crystal	functional	remark	ε$_s$
amorphous InGaSnZnO$_x$ (In:Ga:Sn:Zn = 33:26:22:19)	r2SCAN meta-GGA	a learned potential made the glass	15.3
amorphous Hf-Al-Zr-La-O-N (cation ratio Hf:Al:Zr:La = 42:29:20:9, N/(N+O) = 0.05)	r2SCAN meta-GGA	a learned potential made the glass	18.0